First-principles data

Na5BiF8 (C2/m) was studied in PBEsol (remark: doubtful: it relaxed to a cell whose proportions differ from the given one's by over 8%), where its polycrystalline transverse sound velocity equals 1.832 km s⁻¹ and its ΘD (elastic) equals 243.7 K.

Within rVV10, Li2HfCl6 (R-3) is found to have a direction-averaged hole mass mh (harmonic mean) of 1.186 m_e, a Voigt–Reuss–Hill shear modulus of 10.84 GPa, a Hill-averaged Young's modulus of 27.49 GPa, an elastic stiffness constant C11 of 49.42 GPa and an elastic stiffness constant C12 of 15.72 GPa.

Within PET-MAD-S 1.6+D3(BJ) (machine-learned potential), CsCaH2F (P4/mmm) is found to have a wavenumber of the lowest-lying optical phonon at the Brillouin zone centre (negative if imaginary) of 99.13 1/cm.

V2O5 (P-1) was studied in r2SCAN, where its distance from O to its farthest first-shell neighbor equals 1.991 Å.

Within LDA, TiNbAl (Imm2) (remark: doubtful: it includes the strain energy of another functional's geometry) is found to have a formation energy of -0.21 eV per atom.

CuHg2GaTe2S2 (C2) was studied in HSEsol, where its theoretical energy gap equals 0.85 eV.

Within PBEsol, Ni2Ta4S7O5 (Amm2) (remark: doubtful: the cell and its end members may not have kept one structure) is found to have an enthalpy of mixing ΔH_mix from the P42/mnm end members NiTa2O6 and NiTa2S6 of 89.61 meV/atom.

Ti2MoAl (P42/mmc) was studied in PBEsol (remark: without LO-TO splitting), where its highest Γ-point phonon frequency equals 332 1/cm.

Li2BeSnSe4 (I-4) was studied in PET-OMAD-S (machine-learned potential) (remark: without LO-TO splitting), where its highest Γ-point phonon frequency equals 479 1/cm.

In4GaBSb6 (C222) was studied in PBEsol (remark: without LO-TO splitting), where its highest Γ-point phonon frequency equals 454 1/cm.

Within HSE12s, MoN (P63/mmc) (uniaxially strained by -0.5% along [0001]) is found to have a theoretical energy gap of 0.00 eV. As measured, unstrained MoN (phase not stated) has a band gap of 0 eV (a metal, no gap).

Mg4Hg2Te3S3 (P1) was studied in PBEsol, where its formation energy equals -0.76 eV per atom.

Within r2SCAN, chalcopyrite ZnSiP2 (I-42d) (-3% uniaxial strain along [110]) is found to have a strain energy of 8.434 meV/atom and a stress along the uniaxial loading direction (positive for tension) of -4.831 GPa.

CsKPdCl4 (Pmmm) (+1.5% (001) biaxial strain) was studied in B3PW91, where its theoretical smallest direct gap equals 3.554 eV.

Within PBEsol, LaHfNbO6 (P-31c) is found to have a wavenumber of the lowest-lying optical phonon at the Brillouin zone centre (negative if imaginary) of 65.32 1/cm, an average ε∞ of 4.723, a n∞ (orientational average) of 2.173 and an optical birefringence (extraordinary minus ordinary) of -0.199.

Within MS-PBEl, SrBi2Al2O7 (R32) is found to have a cell volume per atom of 17.3 Å³/atom.